DFT results

Calculations on the Shockley partial of 30° character in silicon carbide (F-43m) (Burgers vector 1/6⟨112⟩, line along ⟨110⟩, glide plane (111), core structure: glide set, with its core atoms paired along the line, dipole array with cores 15 Å apart) with r2SCAN meta-GGA (remark: not checked against measurements) yield a shortest Si-C bond (at the C core) of 1.81 Å, a longest Si-C bond (at the C core) of 1.98 Å and a C-C bond length (at the C core) of 1.74 Å.